First-principles data

Ge3Si3N8 in P-6, neutral N vacancy (next to 3 Ge), 28-atom cell, from the pure elements by DFT-PBEsol => formation energy 3.1 eV
Al2Ni in No. 164, neutral Al monovacancy (VAl), 27-atom cell by DFT (r2SCAN) => mean outward shift of the defect site's first shell of neighbours 0.023 Å, largest shift of a host atom 0.051 Å
NbHfN2 in No. 187 by DFT (r2SCAN) => density of states within about 0.4 eV of the Fermi level 0.357 states/eV per atom
Co2SrP2 in No. 139 by DFT-PBEsol => magnetic moment 0.1 μB per atom